Computed values

According to BLYP, Ti2LaB2 in Fmmm, orthorhombic has a calculated electronic band gap of 0.00 eV.
According to BEEF-vdW, In substituting for Ge (9-fold site) in Y5Ge3 in Fmmm (1 in 12) (remark: doubtful: it includes the strain energy of another functional's geometry) has a substitutional energy of 1.31 eV.
According to DFT-r2SCAN, Ir_Lu in beta-lutetium pyrosilicate (1 in every 6 substituted) has a substitutional energy of 9.81 eV.
At the MS0 level, SnBaS3 in Pnma, orthorhombic (remark: doubtful: it includes the strain energy of another functional's geometry) shows an E_f of -1.25 eV atom⁻¹.
According to mBEEF, Sn_Al in AlIr7 in Fm-3m, cubic (1 in every 4 substituted) has an electronic density of states near the Fermi level (within about 0.4 eV) of 0.808 states/eV per atom.
According to DFT-r2SCAN, Al4Pd5Ta(101) in P4/mmm, tetragonal (8.7 Å thick film) has an electronic density of states near the Fermi level (within about 0.2 eV) of 0.461 states/eV per atom.
According to DFT (LDA), FeHfB4 in Cmmm, orthorhombic has an electronic density of states near the Fermi level (within about 0.4 eV) of 0.345 states/eV per atom.
At the DFT-r2SCAN level, V_Ag (q = 0) in tetragonal silver cadmium iodide in I-42m, tetragonal (supercell size: 35 atoms) shows an average displacement of first-nearest-neighbor atoms away from the defect site of -0.145 Å and a largest host-atom relaxation distance of 0.148 Å.
According to DFT-PBEsol, a neutral Y-on-Ru antisite in YRuSi in P4/nmm (24-atom cell) has an electronic density of states near the Fermi level (within about 0.4 eV) of 0.714 states/eV per atom.
At the DFT-HSE06 level, Mo_Mg in VMgO3 in Cmcm, orthorhombic (with 16.7% molybdenum) shows a calculated occupied-unoccupied gap of 1.187 eV, a net magnetic moment of the simulation cell (spin only) of 8 μ_B and a maximum atom-resolved spin moment of 1.403 μ_B.
At the DFT-HSE06 level, Bi_Ca (site 3 of 3) in calcium metagermanate wollastonite (1 in every 6 substituted) shows a calculated widest DOS gap near the Fermi level E_F of 4.500 eV and a calculated occupied-unoccupied gap of 0.000 eV.
At the DFT-PBEsol level, PdSrBa2 in Immm, orthorhombic shows a bulk modulus B_0 of 14 GPa.
According to optPBE-vdW, N_i (q = 0) in AlTi2C in R-3m, rhombohedral (supercell size: 28 atoms) has an electronic density of states near the Fermi level (within about 0.4 eV) of 0.484 states/eV per atom.
According to PET-MAD-S 1.6 (machine-learned potential), ordered Sn0.5Ge1.5C(11-20) in P3m1, trigonal (5.4 Å thick film) has a γ_surf of 0.97 J/m².
According to DFT (LDA), a 2D form of ordered WS1.5Se0.5 in P21/m, monoclinic (2-layer) has an electron affinity of 3.93 eV.
According to DFT-r2SCAN, InCsBr3 in R-3, rhombohedral has a calculated widest DOS gap near the Fermi level E_F of 1.128 eV and a calculated occupied-unoccupied gap of 1.128 eV.